First-principles data

Beryllium at the boron position ($\mathrm{Be_{B}}$) in huntite-type HoAl$_3$(BO$_3$)$_4$ (atomic position 9e: 0.44, 0, 0.5) was studied in r²SCAN with HSE06 band edges (remark: further charges may be stable), where its unpaired electrons (charge 0) equals 1 and its unpaired electrons (charge -1) equals 0.00. Antisite tungsten on the nitrogen sublattice ($\mathrm{W_{N}}$) in YWN$_3$ [#11] (atomic position 2e: 0.07, 0.25, 0.65) was studied in r²SCAN with HSE06 band edges (remark: further charges may be stable), where its unpaired electrons (charge +2) equals 1 and its unpaired electrons (charge +1) equals 0.00. Within r²SCAN with HSE06 band edges, antisite zinc on the selenium sublattice ($\mathrm{Zn_{Se}}$) in ZnRh$_2$Se$_4$ [#227] (remark: further charges may be stable) is found to have a unpaired electrons (charge +1) of 1 and a unpaired electrons (charge 0) of 2. Within r²SCAN with HSE06 band edges, cobalt at the aluminum position ($\mathrm{Co_{Al}}$) in wurtzite AlN [#186] is found to have a unpaired electrons (charge +2) of 0.00, a unpaired electrons (charge +1) of 5, a unpaired electrons (charge 0) of 4, a unpaired electrons (charge -1) of 3 and a unpaired electrons (charge -2) of 2.